When the reaction NH2N* → NH2* + N* on Mo(111) is calculated with harmonic transition-state theory on rev-vdW-DF2 (remark: this method missed its lab check on barriers; a lower minimum than the products' lies just after the saddle), the log10 of the backward rate constant in s⁻¹ (300 °C, per site at unit coverages) is -7.6.

We ran harmonic transition-state theory on RPBE//rev-vdW-DF2 on the reaction Ru(Me-amd)(CO)2* → Ru(Me-amd)(CO)* + CO* on Ru(10-11) (Me-amd: N,N'-dimethylacetamidinate) (remark: close to its periodic image, so may depend on the cell's size) and found that its log10 of the backward rate constant in s⁻¹ (300 °C, per site at unit coverages) is 12.5.

We ran harmonic transition-state theory on rev-vdW-DF2 on dissociation of H from adsorbed BHOC(CH3)(CHC(CH3)(O)), leaving BOC(CH3)(CHC(CH3)(O))* with H* also adsorbed, at Rh(211) (remark: this method missed its lab check on barriers) and found that its log10 of the backward rate constant in s⁻¹ (300 °C, per site at unit coverages) is 6.2.

When SiHOH* → SiOH* + H* on the Si-terminated tetragonal MoSi2(112) surface is calculated with harmonic transition-state theory on optB88-vdW//rev-vdW-DF2 (remark: the same calculation in rev-vdW-DF2 missed its lab check on barriers; the surface itself rearranges), the log10 of the backward rate constant in s⁻¹ (300 °C, per site at unit coverages) is 5.2.

We ran harmonic transition-state theory on RPBE//rev-vdW-DF2 on the reaction TiF4* + SiCl3* → TiF3* + SiCl3F* on Si-terminated C49-TiSi2(021) (axes a < c < b) (remark: the surface itself rearranges; the saddle is only one stage's, and another may be higher; DFT didn't follow the whole path) and found that its log10 of the backward rate constant in s⁻¹ (300 °C, per site at unit coverages) is 3.5.

We ran harmonic transition-state theory on RPBE//rev-vdW-DF2 on the reaction Al(CH3CH(CH2)CH3)2(CH2CHCH2)* → Al(CH3CH(CH2)CH3)(CH2CHCH2)* + CH3CH(CH2)CH3* on Al/Rh-terminated RhAl(110) (remark: no saddle was found on the path) and found that its log10 of the backward rate constant in s⁻¹ (300 °C, per site at unit coverages) is 9.3 and its log10 of the reaction probability per collision from the gas (300 °C) is -1.6.

We ran harmonic transition-state theory on r2SCAN+rVV10//rev-vdW-DF2 on the reaction iPr-dad* → 2 CH3CH(CH3)NCH* on Ni/Si-terminated NiSi(111) (iPr-dad: 1,4-diisopropyl-1,4-diazabutadiene) (remark: the same calculation in rev-vdW-DF2 missed its lab check on barriers; the barrier may be too low, as DFT didn't follow the whole path) and found that its log10 of the backward rate constant in s⁻¹ (300 °C, per site at unit coverages) is 4.8 and its log10 of the reaction probability per collision from the gas (300 °C) is 0.0.

We ran harmonic transition-state theory on rev-vdW-DF2 on the conversion of adsorbed Al(CH3)3I and adsorbed TiI3 into adsorbed Al(CH3)2I and adsorbed Ti(CH3)I3 on Al-terminated Al3Ti(110) (remark: this method missed its lab check on barriers; an adsorbate has partly split; only an estimate, as no saddle converged) and found that its log10 of the backward rate constant in s⁻¹ (300 °C, per site at unit coverages) is 5.5.

When the reaction Sc(MeCp)3* → Sc(cyclo[C(CH2)CHCHCHCH])(MeCp)2* + H* on Al/Sc-terminated Al3Sc(111) is calculated with harmonic transition-state theory on RPBE//rev-vdW-DF2 (remark: a bond is so stretched that an adsorbate may be little more than its pieces), the log10 of the backward rate constant in s⁻¹ (300 °C, per site at unit coverages) is 9.5.

We ran harmonic transition-state theory on optB88-vdW//rev-vdW-DF2 on the NH3* + Cl* -> NH2* + HCl* step on the Si-terminated CoSi2(111) slab (remark: the same calculation in rev-vdW-DF2 missed its lab check on barriers) and found that its log10 of the backward rate constant in s⁻¹ (300 °C, per site at unit coverages) is 10.0.

When the reaction AlH(Me-amd)* → Al(Me-amd)* + H* on Al/Co-terminated CoAl(110) (Me-amd: N,N'-dimethylacetamidinate) is calculated with harmonic transition-state theory on RPBE//rev-vdW-DF2, the log10 of the backward rate constant in s⁻¹ (300 °C, per site at unit coverages) is 12.2.

We ran harmonic transition-state theory on r2SCAN+rVV10//rev-vdW-DF2 on dissociation of H from adsorbed AlH2(N(CH3)3), leaving AlH(N(CH3)3)* with H* also adsorbed, at Ir(111) (remark: the same calculation in rev-vdW-DF2 missed its lab check on barriers; a bond is so stretched that an adsorbate may be little more than its pieces) and found that its log10 of the backward rate constant in s⁻¹ (300 °C, per site at unit coverages) is 12.1.